Computed values

crystal, theory, volume [Å³/atom]
NaCl-type BaO, HSE, 21.1